First-principles data

Crystal, Symmetry, Case, Theory, Remark, Result
Y2Sc5N7, C2/m, "(100) surface, 10.2 Å film", r2SCAN, -, surface energy σ 1.46 J/m^2
Ti₄Zn, No. 139, "neutral Ti monovacancy (next to 12 Ti), 25-atom cell, Ti-rich", r²SCAN+D3(BJ), -, formation enthalpy 2.59 eV
Mg₂SnZnO₄, No. 6, "substitutional Al on the Sn site, 1 in 4", PBEsol, -, substitution energy E_sub -3.59 eV
ordered Sn₀.₄Si₀.₁Ge₀.₅, No. 8, "substitutional Bi on the Sn site (site 2 of 4), 1 in 12", PBEsol, -, density of states within about 0.4 eV of the Fermi energy 0.181 states/eV per atom
HfTa4Ir5, P4/mmm, "(110) surface, 6.1 Å film", PET-OMat-S (machine-learned potential), -, surface energy σ 2.47 J/m^2
CuC₄N₃, No. 46, -, r²SCAN+D3(BJ), doubtful: it relaxed to a cell whose proportions differ from the given one's by over 8%, mean atomic volume 13.5 Å³/atom
GaB₃P₄, No. 38, -, PBEsol, -, ΔH_f -0.11 eV per atom
BaTa₅O₈, No. 83, "neutral N interstitial, 28-atom cell, from the pure elements", optB86b-vdW, doubtful: it includes the strain energy of another functional's geometry, formation enthalpy -0.53 eV
ScTaAl₄, No. 216, "neutral Sc-on-Al antisite, 24-atom cell, from the pure elements", r2SCAN, -, formation enthalpy 1.54 eV
Na3Sr2CaSb2Bi, Amm2, "neutral Sr-on-Ca antisite, 36-atom cell", HSE06, -, calculated largest spacing between adjacent energy levels near the Fermi level 1.223 eV; calculated energy gap between occupied and unoccupied states 1.223 eV
KLaSiS₄, No. 4, "substitutional Ca on the K site, 1 in 4", r2SCAN, -, substitution energy E_sub 0.80 eV
MnGa2O4, Fd-3m, -, PBEsol, not the ground state; doubtful, hole effective mass m_h* harmonically averaged over directions 0.794 m0